Crystal & Symmetry & Case & Method & Remark & Result \\
\hline
the reaction CHNH2* → CHNH* + H* on Ni-terminated δ-Ni2Si(100) (axes b < a < c) & - & - & rev-vdW-DF2 & not checked against measurements & reaction energy for separately adsorbed reactants and products -0.14 eV \\
free-standing (001) slab of tetragonal (P42/nmc) ZrO2 with 8 cation layers & - & indexed on a 3.6 × 3.6 × 5.2 Å cell, with 2 H2O taken up on each face per 26 Å² cell & HSE06 on r²SCAN+rVV10 geometries & the same calculation in r2SCAN+rVV10 missed its lab check; it may have no barrier to the lower form; only metastable & surface energy (mean of both faces, relative to the crystal and free H2O at 0 K) 0.27 J m⁻²; E_ads per H2O on the clean slab (negative if exothermic) -0.807 eV \\
elementary step BC* → C* + B* over Ir(111) & - & - & harmonic transition-state theory on r²SCAN+rVV10//rev-vdW-DF2 & the same calculation in rev-vdW-DF2 missed its lab check on barriers & log10(k1/s⁻¹), forward step, T = 200 °C 3.0; log10(k1/s⁻¹), forward step, T = 300 °C 4.8; log10(k1/s⁻¹), forward step, T = 400 °C 6.0; log10 kb (s⁻¹ per site, unit coverages) at 300 °C 0.8 \\
amorphous ternary oxide containing indium and zinc in a mole ratio of 1 to 1 & - & Zn atom (bonded to 4 O at 1.91 to 2.06 Å), defect-free, quenched sample 2 & LAK on r²SCAN geometries & such values missed their lab check; a learned potential made the glass & ⁶⁷Zn quadrupole coupling C_Q (eQV_zz/h) -12.9 MHz \\
dissociation of adsorbed PF into adsorbed F and P on Ru(0001) & - & - & RPBE//rev-vdW-DF2 & - & energy barrier for the surface reaction from the adsorbed initial state 0.98 eV \\
aluminum monophosphide & F-43m, no. 216 & negative Frank partial dislocation, Burgers vector 1/3⟨111⟩, line along ⟨110⟩, fault plane (111), lowest core structure found, dipole array with cores 19 Å apart & r2SCAN meta-GGA & not checked against measurements & min. bond angle (P core) 80 degrees; largest bond angle in the P core 164 degrees; (ΔV/V_bulk)_min of the atomic Voronoi cells at the P core -13.7 %; upper limit of the per-atom Voronoi volume change with respect to the perfect crystal, P core 11.3 % \\
amorphous InGaZnO4 & - & O atom (of a hydroxyl; neighbours Ga at 1.98 Å (which has 5 O), In at 2.20 Å (6 O), Zn at 2.30 Å (5 O); H at 0.969 Å; 0.97 Å from the defect) at interstitial H (charge +1; as a hydroxyl; nearest metals Zn at 2.5 Å, Ga at 2.5 Å, In at 2.6 Å, Zn at 2.6 Å and In at 2.9 Å), 1 eV broadening, energy scale calibrated to ZnO's measured peak & LAK with a full core hole on r²SCAN geometries & such values missed their lab check; a learned potential made the glass; includes a lasting rearrangement of the glass & O K-edge absorption onset at a cross section of 0.25 Mb 533.38 eV; centroid energy of the O K-edge absorption spectrum between 528 and 548 eV 539.36 eV; oxygen K-edge absorption peak energy (1st of 2 peaks) 536.3 eV; O K-edge photoabsorption peak location (no. 2 of 2) 539.5 eV \\
non-crystalline In–Ga–Zn oxide with [In]:[Ga]:[Zn] = 2:1:3 & - & In atom (bonded to 5 O; to 6 O without the defect; 2.45 Å from the defect) at an O vacancy holding two H (charge +2; as one H on metal and a hydroxyl; the missing O was bonded to 1 In and 2 Zn; nearest metals Zn at 1.9 Å, In at 2.2 Å, Zn at 2.4 Å, In at 3.1 Å and Zn at 3.6 Å) & LAK on r²SCAN geometries & such values missed their lab check, which had only other elements; a learned potential made the glass; the sign means little, as η is near 1 & QCC C_Q for In-115 -90 MHz \\
4H-SiC & P63mc & F on C's site next to interstitial O, 4H polytype, charge +1, on the C site with 4 Si at 1.89 Å, atom: Si with 1 F at 1.74 Å and 3 C at 1.83 to 1.86 Å, 1.7 Å from the defect & HSE06 ΔSCF on r²SCAN geometries & such values missed their lab check; the frozen core may make Si's shifts 10 to 20% too large & Si 2p binding energy shift with respect to the corresponding site in the pristine bulk 1.67 eV; ΔEB(Si 2p) relative to the perfect-crystal Si site average 1.69 eV \\
parallel-stacked bilayer WS2 in AbA BcB registry & - & at -2% biaxial strain, sites lettered from the bottom, anions in capitals & optB86b-vdW & not checked against measurements & VBM relative to the vacuum level above -5.718 eV; CB edge position vs. top vacuum level -4.150 eV \\
amorphous Si3N4 film surface with NH2 and NH site densities of 4.3 and 4.3 nm⁻², respectively & - & bis(ethylcyclopentadienyl)ruthenium adsorbed on a full inhibitor layer of acetic acid (bound by AcOH + NH2* → C2H3O2* + NH3; 4.3 per nm²), less one molecule per cell,, 1.16 nm² cell & r²SCAN+rVV10 & not checked against measurements; one patch of a glass that a learned potential made; the slab has a lower form & molecular ΔE_ads (negative for binding) -0.98 eV \\
amorphous SiO2 surface bearing 4.1 OH groups per nm² & - & reaction O-H* + Hf(NO3)4 → O-Hf(NO3)3* + HNO3 at a full inhibitor layer of bis(dimethylamino)dimethylsilane (bound by SiMe2(NMe2)2 + H* → SiC4H12N* + C2H7N; 2.1 per nm²), less one molecule per cell,, 1.45 nm² cell, gas at 10 Pa & transition-state theory on r²SCAN+rVV10 & not checked against measurements; one patch of a glass that a learned potential made; the reference layer relaxed to a lower form; the slab has a lower form; with estimated vibrations & base-10 logarithm of the product desorption rate constant in s⁻¹ at 250 °C 12.4; log10 of the reactive uptake coefficient at 250 °C -2.0 \\